Computed values

amorphous InGaZnO4 with a low mass density of 4.75 g cm⁻³, mean spectrum of 32 random O atoms, defect-free model, absolute energies fixed by the experimental peak of ZnO, 1 eV broadening applied by r2SCAN with a full core hole (remark: such values missed their lab check; a learned potential made the glass) => O K-edge XANES onset energy at σ = 0.25 Mb 531.75 eV, spectral centroid E_c of the oxygen K-edge absorption in the range 528 to 548 eV 538.51 eV, O K-edge NEXAFS peak energy (sole peak) 534.6 eV
amorphous 2:1:1 indium-gallium-zinc oxide, O atom (neighbours Zn at 1.88 Å (which has 4 O), In at 2.15 Å (5 O), In at 2.19 Å (5 O)), quenched, defect-free, sample ID 4, 1 eV broadening applied, energy calibrant: measured ZnO peak by LAK with a full core hole on r2SCAN geometries (remark: such values missed their lab check; a learned potential made the glass) => O K-edge XANES onset energy at σ = 0.25 Mb 531.29 eV, spectral centroid E_c of the oxygen K-edge absorption in the range 528 to 548 eV 538.10 eV, oxygen K-edge absorption peak energy (1st of 4 peaks) 533.2 eV, position of the 2nd of 4 oxygen K-edge absorption peaks 535.7 eV, O K-edge XAS peak energy E_peak (3rd of 4) 541.0 eV, energy of the 4th of 4 peaks in the oxygen K-edge X-ray absorption spectrum 543.3 eV